formula, case, method, remark, result
W(CO)6 adsorbed on W(110), -, optB88-vdW//rev-vdW-DF2, the same calculation in rev-vdW-DF2 missed its lab check on binding energies, "harmonic-oscillator adsorption free energy at 10 Pa, 200 °C 0.81 eV; harmonic-oscillator adsorption free energy at 10 Pa, 300 °C 1.07 eV; harmonic-oscillator adsorption free energy at 10 Pa, 400 °C 1.33 eV"
AlN, "defect pair of a nitrogen monovacancy and a hydrogen interstitial defect, global-minimum configuration found for each charge state", DFT (r2SCAN), not checked against measurements, transition level ε(−1/0) measured from the VBM 4.15 eV; pressure coefficient of ε(0/-1) − EV 6 meV/GPa; rate of change with pressure of EC − ET for the (0/-1) level 36 meV/GPa
"polar orthorhombic (Pca21) Hf0.5Zr0.5O2 with Al on 6.25% of the cation sites, Sc on 6.25% of the cation sites and compensating vacancies on 3.12% of the O sites", "stress-free, one quasi-random Hf14Zr14Al2Sc2O62 cell", hybrid DFT (HSE06), not checked against measurements; a more distorted form of the stress-free polar phase is lower, calculated electronic band gap (counting any defect levels) 5.30 eV
amorphous Al2O3 with 7.2 OH per nm², "reaction O-H* + Ru(EtCp)(NC4H4) → O-Ru(EtCp)* + pyrrole (Ru(EtCp)(NC4H4) = (ethylcyclopentadienyl)(pyrrolyl)ruthenium), 1.11 nm² cell, gas at 10 Pa", transition-state theory on r2SCAN+rVV10, this method missed its lab check on sticking probabilities; a lower path may exist; one patch of a glass that a learned potential made; the slab has a lower form, "Arrhenius activation energy of the surface reaction starting from the adsorbed state at 250 °C 1.82 eV; log10(A / s⁻¹) for the reaction from the adsorbed state at 250 °C 13.8; log10 of the rate constant from the adsorbed state in s⁻¹ at 250 °C -3.7; log kb (base 10, backward reaction, s⁻¹) at 250 °C 9.8; log10 γ (γ = reaction probability per collision) at 250 °C -4.9"
the gas-phase dissociative ionization e⁻ + ZnEt(vinyl) → Zn(vinyl) + C2H5⁺ + 2 e⁻, -, PBE0-D3(BJ)//ωB97X-D3(BJ), not checked against measurements, thermodynamic threshold (T = 0 K) 10.93 eV
"acetic acid adsorbed on bare Ge(100), with buckled dimers (p(2×2))", "coverage 0.78 per nm², intact", r2SCAN+rVV10, -, surface distortion energy 0.11 eV; adsorbate distortion energy 0.19 eV; interaction energy between the deformed adsorbate and the deformed surface -1.30 eV; nonlocal vdW term of the adsorption energy -0.19 eV
gas-phase dissociative ionization e⁻ + Zr(OMe)4(NH3) → Zr(OMe)4⁺ + NH3 + 2 e⁻, -, B2GP-PLYP-D3(BJ)//ωB97X-D3(BJ), not checked against measurements, thermodynamic threshold (T = 0 K) 9.58 eV
CHCHCO(ads) → CCHCO(ads) + H(ads) on the Ru(0001) surface, -, rev-vdW-DF2, this method missed its lab check, activation energy (Ea) relative to the adsorbed reactant state 0.37 eV
atomic Cl adsorbate/Cu(111) system, -, optB88-vdW//rev-vdW-DF2, the same calculation in rev-vdW-DF2 missed its lab check, E_ads (negative if bound) -3.34 eV; E_form using HCl gas and H2 gas as references -1.14 eV
H* + SiCl* → Si* + HCl* on Ir(111), -, optB88-vdW//rev-vdW-DF2, the same calculation in rev-vdW-DF2 missed its lab check, "ETS − EIS, with the reactants adsorbed separately as the initial state 1.83 eV"
gas-phase dissociative ionization e⁻ + SnH3(NHtBu) → SnH2(NHtBu) + H⁺ + 2 e⁻, -, r2SCAN-D4//ωB97X-D3(BJ), not checked against measurements, thermodynamic threshold (T = 0 K) 16.47 eV
"Mo(110), with half a layer of O in threefold hollows (2×1)", "C atom (in C8H10O2Ru; bonded to 2 H, C and Ru; one of 2 alike) of reacted tricarbonyl(2,3-dimethylbutadiene)ruthenium (split into C8H10O2Ru (on Mo and O) and CO (on Mo)), coverage 0.89 per nm²", RPBE ΔSCF on r2SCAN+rVV10 geometries, "its lab check passed, but had no case like this; other products may be lower", binding energy Eb of the carbon 1s level with respect to the Fermi energy after calibration to one experimental line 283.89 eV